Simulation summary

Within PET-MAD-S 1.6 (machine-learned potential), CuGaTeS (Cc) (-2% biaxial strain in the (001) plane) is found to have an energy relative to the unstrained cell of 4.201 meV/atom and a mean in-plane stress, positive in tension of -1.524 GPa.
Within PET-OMAD-S (machine-learned potential), Mg2AsP7 (P1, triclinic) (uniaxial strain ∥ [001]: -3%) is found to have an energy relative to the unstrained cell of 5.871 meV/atom and a uniaxial stress, positive in tension of -3.117 GPa.
In2Y7Se3 (C2/m, monoclinic) ((001) plane strained biaxially by +3%, remaining dimensions unchanged) was studied in PET-OMAD-S (machine-learned potential), where its energy relative to the unstrained cell equals 17.78 meV/atom and its mean in-plane stress, positive in tension equals 3.368 GPa.
Within PET-OMat-S (machine-learned potential), Pt5ScSb (P4/mmm, tetragonal) (uniaxial strain ∥ [100]: +2.4%) is found to have an energy relative to the unstrained cell of 4.440 meV/atom and a uniaxial stress, positive in tension of 3.371 GPa.
Ga2PAs (Cm, monoclinic) ((010)-plane biaxial strain: +3%) was studied in DFT-r2SCAN, where its energy relative to the unstrained cell equals 20.55 meV/atom and its mean in-plane stress, positive in tension equals 4.902 GPa.
In3MnSr (Pm-3m, cubic) (+2% strain along the [001] axis, no transverse cell relaxation) was studied in MACE-MPA-0+D3(BJ) (machine-learned potential), where its energy relative to the unstrained cell equals 3.751 meV/atom and its uniaxial stress, positive in tension equals 2.188 GPa.
Within DFT-r2SCAN, Pd4CaO8 (R-3m, rhombohedral) ((0001)-plane biaxial strain: +3%) (remark: doubtful) is found to have an energy relative to the unstrained cell of 18.58 meV/atom.
TlSe-type GaInTe2 ((100)-plane biaxial strain: -2%) was studied in DFT-PBEsol, where its energy relative to the unstrained cell equals 5.272 meV/atom and its mean in-plane stress, positive in tension equals -1.440 GPa.
TaC (P-62m, hexagonal) ((10-10)-plane biaxial strain: -1%) was studied in MACE-MPA-0 (machine-learned potential), where its energy relative to the unstrained cell equals 2.509 meV/atom and its mean in-plane stress, positive in tension equals -3.263 GPa.
Within EAM (force field), B2 MoW ((001)-plane biaxial strain: +1%) is found to have an energy relative to the unstrained cell of 5.266 meV/atom and a mean in-plane stress, positive in tension of 5.270 GPa.
AlNaSe2 (I-42d, tetragonal) (uniaxial strain ∥ [110]: +0.8%) was studied in PET-OMat-S+D3(BJ) (machine-learned potential), where its energy relative to the unstrained cell equals -0.055 meV/atom and its uniaxial stress, positive in tension equals -0.184 GPa.
Al4NP2Sb (Amm2, orthorhombic) (+4.5% shear, axes [010] and [001]) was studied in PET-OMat-S (machine-learned potential), where its energy relative to the unstrained cell equals 6.471 meV/atom and its shear stress equals 2.354 GPa.
CuTmGe (P6_3mc, hexagonal) (+2.4% strain along the [11-20] axis, no transverse cell relaxation) was studied in SevenNet-0 (machine-learned potential), where its energy relative to the unstrained cell equals 5.046 meV/atom and its uniaxial stress, positive in tension equals 3.569 GPa.
Within SevenNet-l3i5 (machine-learned potential), TiZrO4 (Pmmm, orthorhombic) (uniaxial strain ∥ [010]: +2.4%) is found to have an energy relative to the unstrained cell of 7.420 meV/atom and a uniaxial stress, positive in tension of 8.031 GPa.
Within SevenNet-0 (machine-learned potential), SnFeAg2S4 (Fmm2, orthorhombic) ((001)-plane biaxial strain: +1%) is found to have an energy relative to the unstrained cell of 0.636 meV/atom and a mean in-plane stress, positive in tension of 0.435 GPa.
Al2Ga4PSb5 (P3m1, trigonal) (uniaxial strain ∥ [1-100]: +1.5%) was studied in vdW-DF2, where its energy relative to the unstrained cell equals 1.397 meV/atom and its uniaxial stress, positive in tension equals 0.987 GPa.
Zr2Mo3WO16 (P1) (+1% biaxial strain in the (001) plane, other dimensions held) was studied in PET-OMAD-S (machine-learned potential), where its energy relative to the unstrained cell equals 1.938 meV/atom and its mean in-plane stress, positive in tension equals 2.333 GPa.
BiYSr2O2Te3 (Cm, monoclinic) ((001)-plane biaxial strain: +2.4%) was studied in DFT-PBEsol, where its energy relative to the unstrained cell equals 6.695 meV/atom and its mean in-plane stress, positive in tension equals 1.605 GPa.
FeHfBC (P4/nmm, tetragonal) ((001)-plane biaxial strain: +4.5%) was studied in PET-OMat-S (machine-learned potential) (remark: not the ground state), where its energy relative to the unstrained cell equals 57.60 meV/atom and its mean in-plane stress, positive in tension equals 17.80 GPa.
γ-Sn2Bi2O7 ((110)-plane biaxial strain: -1%) was studied in PET-OMAD-S (machine-learned potential), where its energy relative to the unstrained cell equals 2.303 meV/atom and its mean in-plane stress, positive in tension equals -2.729 GPa.
Within DFT-PBEsol, Hg5S2Te3 (I-4m2, tetragonal) (+1.12% shear, axes [001] and [110]) is found to have an energy relative to the unstrained cell of 0.187 meV/atom and a shear stress of 0.175 GPa.
Within MACE-MPA-0 (machine-learned potential), CdCN2 (R-3m) (+1.2% shear strain between [11-20] and [0001]) is found to have an energy relative to the unstrained cell of 0.106 meV/atom and a shear stress of 0.205 GPa.
Within DFT-r2SCAN, a 2D slab of As5P (strained +3% along both in-plane axes) (remark: doubtful: it relaxed to a cell whose proportions differ from the given one's by over 8%) is found to have an energy relative to the unstrained cell of 15.18 meV/atom and a mean in-plane stress, positive in tension of 1.778 N/m.
Within Stillinger-Weber (force field), β-HgS (F-43m) (-1.2% uniaxial strain along [111]) is found to have an energy relative to the unstrained cell of 0.871 meV/atom and a uniaxial stress, positive in tension of -0.918 GPa.
Within DFT-PBEsol, orthorhombic CdCu2GeS4 ((010)-plane biaxial strain: -0.5%) is found to have an energy relative to the unstrained cell of 0.455 meV/atom and a mean in-plane stress, positive in tension of -0.662 GPa.
Within EAM (force field), Au4W (I4/m, tetragonal) (uniaxial strain ∥ [100]: +1%) is found to have an energy relative to the unstrained cell of 0.254 meV/atom and a uniaxial stress, positive in tension of 0.479 GPa.
La6GdSe8 (Fm-3m) (-3.6% biaxial strain in the (001) plane) was studied in PET-OMat-S (machine-learned potential), where its energy relative to the unstrained cell equals 41.62 meV/atom and its mean in-plane stress, positive in tension equals -6.831 GPa.
LuYH2O2S2 (Pm, monoclinic) ((001)-plane biaxial strain: +2.4%) was studied in PET-OMAD-S (machine-learned potential), where its energy relative to the unstrained cell equals 5.857 meV/atom and its mean in-plane stress, positive in tension equals 2.604 GPa.
Within MACE-MPA-0 (machine-learned potential), Fe3Ge (Pm-3m) (-2% uniaxial strain along [001]) is found to have an energy relative to the unstrained cell of 1.137 meV/atom and a uniaxial stress, positive in tension of -1.340 GPa.
Within DFT-PBEsol, CaRb2Se2O8 (R-3m, rhombohedral) ((0001) plane strained biaxially by -2.25%, remaining dimensions unchanged) is found to have an energy relative to the unstrained cell of 6.350 meV/atom and a mean in-plane stress, positive in tension of -2.711 GPa.
Within DFT-PBEsol, ZnAu3Y4 (P4/mmm, tetragonal) ((001)-plane biaxial strain: -3%) (remark: doubtful) is found to have an energy relative to the unstrained cell of 14.54 meV/atom.
Within MACE-MPA-0 (machine-learned potential), NiPtCo5Fe5 (Imm2, orthorhombic) ((001)-plane biaxial strain: +0.5%) is found to have an energy relative to the unstrained cell of 0.245 meV/atom and a mean in-plane stress, positive in tension of 0.651 GPa.